DFT results

Compound & Symmetry & Case & Functional & Remark & Surface formation energy [J m⁻²] \\
\hline
Ta₅WC₆(110) surface & C2/m & 8.9 Å thick layer & optPBE-vdW & doubtful: it includes the strain energy of another functional's geometry & 2.46 \\
Sc5Ru4Rh & P4/mmm & (101) surface, 9.3 Å film & HISS & doubtful: it includes the strain energy of another functional's geometry & 2.47 \\
Ti3GaO & Cmcm & (110) surface, 8.9 Å film & r2SCAN & - & 2.15 \\
Ag2CuIn4 & C2/m & (110) surface, 12.2 Å film & PBEsol & - & 0.88 \\